DFT results

According to r2SCAN, rhombohedral Be₄MoY₂S (space group No. 166) (remark: the magnetic order is undecided) has a net magnetic moment μ of 0.03 Bohr magnetons per atom.